Simulation summary

crystal	space group	theory	result
Y4AuPTe2	P2/m, no. 10	r²SCAN+rVV10	first-neighbor distance r(Y–P) 2.83 Å; first-neighbor distance r(Y–Au) 2.89 Å; first-neighbor distance r(Y–Te) 3.08 Å
LaAg8In3	P3m1	r²SCAN	shortest Ag–Ag bond length 2.75 Å; first-neighbor distance r(Ag–In) 3.12 Å; first-neighbor distance r(La–Ag) 3.28 Å